Computed values

[DFT-r2SCAN] monoclinic SnPbSi2CGe3 [Cm] (remark: without LO-TO splitting): top zone-centre optical mode = 665 cm^-1
[G0W0+BSE] wolframite-type GaTaO4 [P2/c], +2.4% biaxial strain in the (001) plane, other dimensions held: index of refraction at 589 nm (excitons included) = 2.203
[LAK] rhombohedral PbAlBHfSe6 [R3]: electron band mass = 0.41 m0
[r²SCAN+D3(BJ)] BAlAs2 [Pmm2], +1.5% biaxial strain in the (001) plane: computed minimum direct energy gap = 0.477 eV